First-principles data

Formula, Space group, System, Theory, Remark, Result
amorphous InGaZnO_x (In/Ga/Zn molar ratio 1/4/1), -, "H atom (of a hydroxyl; nearest O at 0.969 and 2.32 Å; its O has Ga at 2.08 Å (which has 6 O), In at 2.11 Å (5 O), In at 2.46 Å (5 O)) at interstitial H (charge -1; as a hydroxyl; nearest metals In at 2.4 Å, Ga at 2.5 Å, Ga at 2.7 Å, In at 2.8 Å and In at 2.8 Å)", HSE06 on r2SCAN geometries, "such values missed their lab check, which had only other elements; a learned potential made the glass; metals trap two of the electrons, and in HSE06 such forms are almost never as stable as charge +1; includes a lasting rearrangement of the glass", ²H quadrupole coupling constant C_Q 0.289 MHz; quadrupole asymmetry parameter η 0.05
cubic RuSi, "Pm-3m, no. 221", "tantalum diffusing by the vacancy mechanism, on Ru's site, paired with a vacancy of Ru", RPBE on r2SCAN geometries, the same calculation in r2SCAN missed its lab check; an upper bound, extrinsic diffusion activation energy (fixed vacancy concentration) 3.07 eV